monoclinic Sr$_{2}$Ca$_{4}$TeSe$_{2}$S$_{3}$ (space group C2) by PET-MAD-S 1.6 (machine-learned potential) => formation energy -2.32 eV per atom
tetragonal ordered Sn$_{0.125}$Ge$_{0.875}$ (space group I$\bar{4}$2m) by HSE => formation energy 0.32 eV per atom
tetragonal Sc$_{3}$Zr (space group P4/mmm) by HSE (remark: doubtful: it includes the strain energy of another functional's geometry) => formation energy 0.05 eV per atom
Rb2TeF4Br2 (space group I4/mmm) by PBEsol+D3(BJ) (remark: doubtful: it includes the strain energy of another functional's geometry) => formation energy -2.07 eV per atom
tetragonal TaW$_{2}$Mo$_{5}$ (space group I4/mmm) by PET-OMat-S (machine-learned potential) => formation energy -0.07 eV per atom
cubic ZrWTi$_{2}$ (space group Fm$\bar{3}$m) by HSE (remark: doubtful: it includes the strain energy of another functional's geometry) => formation energy 0.23 eV per atom
tetragonal LiNaMoO$_{4}$ (space group I$\bar{4}$) by DFT-LDA => formation energy -2.32 eV per atom
double perovskite Ba$_{2}$ScTaO$_{6}$ by r2SCAN+rVV10 => formation energy -3.58 eV per atom